First-principles data

* orthorhombic PdSeS(010) slab [Pca21, No. 29], 11.7 Å thick film: r2SCAN ionization energy 4.89 eV
* rhombohedral diantimony tritelluride (Sb2Te3) [R-3m, No. 166], freestanding sheet, thickness 1 layer: PBE+D3(BJ) ionization energy 4.88 eV
* orthorhombic Ga2InP2As(010) slab [Imm2, No. 44], 4.0 Å thick film: PBEsol ionization energy 4.95 eV
* rhombohedral Ca2PI(11-20) slab [R-3m, No. 166], 12.9 Å thick film: LDA ionization energy 4.09 eV
* zinc(II) iodide (ZnI2), sulfur incorporated on the iodine sublattice in a sheet, 1-in-24 replacement: HSE06 ionization energy 6.73 eV
* orthorhombic Ge5Si(010) slab [Imm2, No. 44], film thickness: 6.0 Å, termination: H: LDA ionization energy 4.77 eV
* rhombohedral In5PAsSb3(11-20) slab [R3m, No. 160], 8.9 Å thick film: PBEsol+D3(BJ) ionization energy 4.69 eV
* SnHfO4, thin film exposing the (010) face, thickness ≈ 7 Å, indexed as {100} in the underlying tetragonal cell: HSE06@PBE ionization energy 8.96 eV
* trisilicon tetranitride (Si3N4), thin film exposing the (0001) face, ~7 Å thick, outermost N replaced by P: LDA ionization energy 6.11 eV
* trigonal Ga2SeS [P-3m1, No. 164], freestanding sheet, 2-layer stack: PBEsol+D3(BJ) ionization energy 5.59 eV
* rutile hafnium(IV) oxide(110) slab, 10.1 Å thick film: LDA ionization energy 7.25 eV
* rhombohedral dibismuth tritelluride (Bi2Te3) [R-3m, No. 166], freestanding sheet, thickness 1 layer: LDA ionization energy 5.56 eV; vs experimental value: Bi2Te3 (R-3m): ionisation energy = 5.3 eV (photoemission threshold)